* H-decorated O vacancy near the interface of amorphous HfO2 on amorphous InGaZnO4, at a depth of 1.1 Å in amorphous HfO2 from interface 1: hybrid DFT (HSE06) (remark: one site in one model; a nearby site is lower; a lower state of another sort isn't counted; a lower structure may be missing; the passivant doesn't stay bonded at the defect; includes a wider rearrangement of the stack; not checked against measurements) H binding energy with EF at the valence band edge of a-InGaZnO4 (free-atom reference, positive = bound) 7.89 eV, Eb(H) at EF = midgap of a-InGaZnO4 (vs. free H atom, Eb > 0 means bound) 6.57 eV, binding energy of H relative to a free H atom (positive if bound), Fermi level at the CBM of amorphous InGaZnO4 5.26 eV
* In dangling bond (backed by two P and one O) with added H near the interface of Al2O3 on In-terminated InP(001), 0.4 Å below interface 1 on the InP side, top Al2O3/cation-terminated InP(001) interface: HISS (remark: one site in one model; a lower structure may be missing; not checked against measurements) H binding energy at fixed charge state q = 0 (free-atom reference, positive = bound) 2.85 eV, H binding energy Eb (free-atom reference, positive if bound, EF at the InP CBM) 2.85 eV
* In on Si's site with added H near the interface of SiO2 on Si(001), 3.6 Å into the Si from interface 1: DFT (r2SCAN) (remark: one site in one model; not checked against measurements) H binding energy at fixed charge state q = 0 (free-atom reference, positive = bound) 2.35 eV, BE relative to gas-phase atomic H (EF − EV = 0 in Si, positive = favorable binding) 2.35 eV, energy required to remove H as a free atom with EF at the center of the Si bandgap 2.10 eV, binding energy relative to an isolated H atom with the Fermi level at the Si conduction band minimum (positive = bound) 1.72 eV
* a Ga vacancy with added H near the interface of amorphous Al2O3 on amorphous InGaZnO4, 2.2 Å into the amorphous InGaZnO4 from interface 1: hybrid DFT (HSE06) (remark: one site in one model; includes a wider rearrangement of the stack; the passivant doesn't stay bonded at the defect; an unsure charge correction; not checked against measurements) H binding energy with EF at the valence band edge of a-InGaZnO4 (free-atom reference, positive = bound) 5.92 eV
* H-decorated O vacancy near the interface of amorphous Al2O3 on amorphous InGa3Zn2O8, at a depth of 5.2 Å in amorphous Al2O3 from interface 1: DFT (r2SCAN) (remark: one site in one model; not checked against measurements) H binding energy at fixed charge state q = +1 (free-atom reference, positive = bound) 3.98 eV
* a Si dangling bond (backed by three C) with added H near the interface of SiO2 on the polar faces of 4H-SiC (model 2), 0.8 Å into the 4H-SiC from interface 1, the Si face, (0001), of 4H-SiC against SiO2: DFT (r2SCAN) (remark: one site in one model; a lower structure may be missing; the same calculation in HSE06 missed its lab check) H binding energy at fixed charge state q = 0 (free-atom reference, positive = bound) 3.77 eV, Eb(H) (free-atom reference, EF = EV of 4H-SiC, positive if bound) 2.50 eV, energy gain on capture of a neutral H atom from vacuum (Fermi level at the centre of the 4H-SiC gap, positive if exothermic) 3.77 eV, hydrogen binding energy referenced to the isolated atom in the n-type limit (Fermi energy at the CBM of 4H-SiC, positive if favorable) 3.69 eV
* Si dangling bond (backed by three O) with added H near the interface of nitrided SiO2 on Si0.75Ge0.25(110) strained to Si, at a depth of 6.1 Å in amorphous SiO2 from interface 1: HISS (remark: one site in one model; a lower structure may be missing; the same calculation in HSE06 missed its lab check) H binding energy at fixed charge state q = 0 (free-atom reference, positive = bound) 4.29 eV, energy cost of removing the bound H as a free atom with the Fermi energy at the valence band edge Ev of Si0.75Ge0.25 3.99 eV, Eb vs. free H atom (EF = Ev + Eg/2 in Si0.75Ge0.25, > 0 if bound) 4.29 eV, H binding energy Eb (free-atom reference, positive if bound, EF at the Si0.75Ge0.25 CBM) 4.29 eV
* near-interface Si DB (three Si back bonds) with extra H in Al2O3/Si(001), 0.6 Å inside the Si from interface 2, where its bottom (001) surface meets Al2O3: hybrid DFT (HSE06) (remark: one site in one model; a lower structure may be missing; this method missed its lab check) H binding energy at fixed charge state q = 0 (free-atom reference, positive = bound) 3.47 eV, BE relative to gas-phase atomic H (EF − EV = 0 in Si, positive = favorable binding) 3.45 eV, energy required to remove H as a free atom with EF at the center of the Si bandgap 3.47 eV, binding energy relative to an isolated H atom with the Fermi level at the Si conduction band minimum (positive = bound) 3.11 eV
* an O vacancy with added H near the interface of amorphous SiO2 on amorphous InGaZnO4, 1.6 Å into the amorphous SiO2 from interface 1: HISS (remark: one site in one model; the passivant doesn't stay bonded at the defect; not checked against measurements) binding energy of H relative to a free H atom (positive if bound), Fermi level at the CBM of amorphous InGaZnO4 2.14 eV
* H-decorated O vacancy near the interface of amorphous Al2O3 on amorphous In3GaZn2O8, at a depth of 5.2 Å in amorphous Al2O3 from interface 1: DFT (r2SCAN) (remark: one site in one model; not checked against measurements) H binding energy at fixed charge state q = +1 (free-atom reference, positive = bound) 3.93 eV
* Ge_In-H complex near the a-HfO2/a-In2O3 interface, at a depth of 3.1 Å in amorphous In2O3 from interface 1: HISS (remark: one site in one model; includes a wider rearrangement of the stack; not checked against measurements) H binding energy with EF at the valence band edge of a-In2O3 (free-atom reference, positive = bound) 6.05 eV, Eb(H) at EF = midgap of a-In2O3 (vs. free H atom, Eb > 0 means bound) 4.57 eV, binding energy of H relative to a free H atom (positive if bound), Fermi level at the CBM of amorphous In2O3 3.01 eV
* H-decorated O vacancy near the interface of amorphous HfO2 on amorphous In3GaZn2O8, at a depth of 0.5 Å in amorphous In3GaZn2O8 from interface 2: HISS (remark: one site in one model; the defect moves or rebonds away from this site; a lower structure may be missing; the passivant doesn't stay bonded at the defect; includes a wider rearrangement of the stack; not checked against measurements) H binding energy with EF at the valence band edge of a-In3GaZn2O8 (free-atom reference, positive = bound) 5.26 eV, Eb(H) at EF = midgap of a-In3GaZn2O8 (vs. free H atom, Eb > 0 means bound) 3.66 eV
* Hf_Zn-H complex near the a-Al2O3/a-InGaZn4O7 interface, at a depth of 2.3 Å in amorphous InGaZn4O7 from interface 1: hybrid DFT (HSE06) (remark: one site in one model; not checked against measurements) H binding energy at fixed charge state q = +2 (free-atom reference, positive = bound) 2.02 eV, H binding energy with EF at the valence band edge of a-InGaZn4O7 (free-atom reference, positive = bound) 4.66 eV, Eb(H) at EF = midgap of a-InGaZn4O7 (vs. free H atom, Eb > 0 means bound) 3.43 eV, binding energy of H relative to a free H atom (positive if bound), Fermi level at the CBM of amorphous InGaZn4O7 2.62 eV
* hydrogen-decorated indium vacancy close to the a-Al2O3/bixbyite-In2O3(001) interface, in the bixbyite In2O3 region, d = 3.7 Å from interface 1: HISS (remark: one site in one model; not checked against measurements) energy released on binding a free H atom with the Fermi level at the bottom of the conduction band of bixbyite In2O3 4.52 eV
* a Ge dangling bond (backed by three Ge) with added H near the interface of SiO2 on Ge(001), 0.7 Å into the Ge from interface 1: HISS (remark: one site in one model; a lower structure may be missing; not checked against measurements) H binding energy at fixed charge state q = 0 (free-atom reference, positive = bound) 3.19 eV, BE relative to gas-phase atomic H (EF − EV = 0 in Ge, positive = favorable binding) 3.19 eV, energy required to remove H as a free atom with EF at the center of the Ge bandgap 2.96 eV, binding energy relative to an isolated H atom with the Fermi level at the Ge conduction band minimum (positive = bound) 2.49 eV
* O vacancy with added H near the interface of La-doped HfO2/SiO2 on Si(001), 0.2 Å into the amorphous HfO2 from interface 2, the first interface of SiO2 with HfO2: HISS (remark: one site in one model; includes a wider rearrangement of the stack; not checked against measurements) H binding energy at fixed charge state q = +1 (free-atom reference, positive = bound) 3.45 eV
* Al_Zn-H complex near the a-HfO2/a-InGaZn4O7 interface, at a depth of 6.8 Å in amorphous InGaZn4O7 from interface 1: DFT (r2SCAN) (remark: one site in one model; not checked against measurements) H binding energy with EF at the valence band edge of a-InGaZn4O7 (free-atom reference, positive = bound) 3.86 eV, Eb(H) at EF = midgap of a-InGaZn4O7 (vs. free H atom, Eb > 0 means bound) 3.20 eV, binding energy of H relative to a free H atom (positive if bound), Fermi level at the CBM of amorphous InGaZn4O7 2.54 eV
* As dangling bond (backed by one As, one Ga and one In) with added H near the interface of Al2O3 on As-terminated In0.5Ga0.5As(001), 0.9 Å beneath the top (001) surface of In0.5Ga0.5As, As-terminated, in contact with Al2O3, interface 1: DFT (r2SCAN) (remark: one site in one model; a lower structure may be missing; not checked against measurements) energy cost of removing the bound H as a free atom with the Fermi energy at the valence band edge Ev of In0.5Ga0.5As 2.79 eV, Eb vs. free H atom (EF = Ev + Eg/2 in In0.5Ga0.5As, > 0 if bound) 2.69 eV, H binding energy Eb (free-atom reference, positive if bound, EF at the In0.5Ga0.5As CBM) 2.60 eV
* O vacancy with added H near the interface of Al2O3 on GaN(0001), Ga-face (0001) GaN/a-Al2O3 interface 1, 0.8 Å into the Al2O3: HISS (remark: one site in one model; a lower structure may be missing; the passivant doesn't stay bonded at the defect; includes a wider rearrangement of the stack; its depth differs with its charge; not checked against measurements) energy cost of removing the bound H as a free atom with the Fermi energy at the valence band edge Ev of GaN 4.81 eV
* H-decorated O vacancy near the interface of amorphous HfO2 on amorphous InGa3Zn2O8, at a depth of 0.7 Å in amorphous InGa3Zn2O8 from interface 1: hybrid DFT (HSE06) (remark: one site in one model; includes a wider rearrangement of the stack; the passivant doesn't stay bonded at the defect; not checked against measurements) H binding energy at fixed charge state q = +1 (free-atom reference, positive = bound) 3.45 eV
* H-decorated O vacancy near the interface of amorphous HfO2 on amorphous SiO2, at a depth of 0.3 Å in amorphous HfO2 from interface 1: hybrid DFT (HSE06) (remark: one site in one model; a lower structure may be missing; the passivant doesn't stay bonded at the defect; includes a wider rearrangement of the stack; not checked against measurements) H binding energy at fixed charge state q = +2 (free-atom reference, positive = bound) -0.36 eV, H binding energy with EF at the valence band edge of a-HfO2 (free-atom reference, positive = bound) 5.02 eV
* N dangling bond (backed by three Ga) with added H near the interface of Si3N4 on the polar faces of Al0.25Ga0.75N, depth 1.0 Å in the Al0.25Ga0.75N, N-polar (000-1) face against Si3N4, interface 2: DFT (r2SCAN) (remark: one site in one model; a lower structure may be missing; not checked against measurements) H binding energy at fixed charge state q = 0 (free-atom reference, positive = bound) 4.60 eV, energy cost of removing the bound H as a free atom with the Fermi energy at the valence band edge Ev of Al0.25Ga0.75N 4.60 eV, Eb vs. free H atom (EF = Ev + Eg/2 in Al0.25Ga0.75N, > 0 if bound) 4.28 eV, H binding energy Eb (free-atom reference, positive if bound, EF at the Al0.25Ga0.75N CBM) 2.83 eV